{"formula": "Sr2Mg4BiSb3", "sg": "Amm2", "xc": "HSE06 hybrid DFT", "mean Sb–neighbor distance (4 nearest neighbors) [Å]": 2.874}
{"formula": "Ga3Sb2N", "sg": "Cmc21", "xc": "r2SCAN meta-GGA", "mean Sb–neighbor distance (4 nearest neighbors) [Å]": 2.656}
{"formula": "MgZnSi2SbP3", "sg": "P1", "xc": "HSE06 hybrid DFT", "mean Sb–neighbor distance (4 nearest neighbors) [Å]": 2.607}
{"formula": "InGaAl2Sb2As2", "sg": "Cm", "xc": "HSE06 hybrid DFT", "mean Sb–neighbor distance (4 nearest neighbors) [Å]": 2.673, "mean As–neighbor distance (4 nearest neighbors) [Å]": 2.550}
{"formula": "In5N2PSb2", "sg": "Cm", "xc": "r2SCAN meta-GGA", "mean Sb–neighbor distance (4 nearest neighbors) [Å]": 2.782}
{"formula": "Bi3SbS4O4", "sg": "Amm2", "xc": "r2SCAN meta-GGA", "mean Sb–neighbor distance (4 nearest neighbors) [Å]": 2.202}
{"formula": "Ga5Al3Sb7As", "sg": "Pm", "xc": "HSE06 hybrid DFT", "mean Sb–neighbor distance (4 nearest neighbors) [Å]": 2.657, "mean As–neighbor distance (4 nearest neighbors) [Å]": 2.523}
{"formula": "In4Al2NSb2As3", "sg": "Pm", "xc": "r2SCAN meta-GGA", "mean Sb–neighbor distance (4 nearest neighbors) [Å]": 2.707, "mean As–neighbor distance (4 nearest neighbors) [Å]": 2.597}